Calculated properties

When CoAl$_{2}$Sn$_{2}$ (space group #12) is calculated with HSE06 (remark: doubtful: it includes the strain energy of another functional's geometry), the heat of formation is 0.07 eV/atom.
When Al$_{2}$BiSbO$_{8}$ (space group #71) is calculated with MS1, the heat of formation is -1.97 eV/atom.
We ran MACE-MPA-0 (machine-learned potential) on SmScP$_{2}$ (space group #166) and found that its heat of formation is -1.52 eV/atom.
We ran r2SCAN+rVV10 on In$_{3}$S$_{4}$ (space group #166) and found that its heat of formation is -0.76 eV/atom.
When VNb$_{2}$Mn$_{3}$ (space group #139) is calculated with MACE-MPA-0 (machine-learned potential), the heat of formation is -0.17 eV/atom.
When TiMoSiC$_{3}$ (space group #156) is calculated with mBEEF (remark: doubtful: it includes the strain energy of another functional's geometry), the heat of formation is 0.05 eV/atom.
We ran GGA-PBEsol on BaPbZr$_{2}$O$_{6}$ (space group #25) and found that its heat of formation is -2.99 eV/atom.
We ran r²SCAN on Zr$_{4}$N$_{5}$ (space group #12) and found that its heat of formation is -1.85 eV/atom.
When Sb3AsSeS2 (space group Cm) is calculated with LDA, the heat of formation is -0.05 eV/atom.
When PbCd$_{4}$S$_{3}$Se$_{2}$ (space group #160) is calculated with PET-OMAD-S (machine-learned potential), the heat of formation is -0.53 eV/atom.
When Ti$_{2}$TaOs (space group #123) is calculated with HSE06 (remark: doubtful: it includes the strain energy of another functional's geometry), the heat of formation is -0.45 eV/atom.
When CsInHgSe$_{2}$ (space group #67) is calculated with r2SCAN+SOC, the heat of formation is -0.56 eV/atom.